Calculated properties

orthorhombic Al₃CuRh₂ (Cmmm, #65) was studied in DFT (r2SCAN), where its average Rh Bader charge equals -2.40 e, its average Cu Bader charge equals -1.05 e and its average Al Bader charge equals 1.95 e.
trigonal In₂AgLa₃ (P3̄m1, #164) was studied in DFT (r2SCAN), where its EFG V_zz (Ag) equals -0.29 ×10²¹ V/m² and its asymmetry parameter of the electric field gradient at Ag equals 0.00.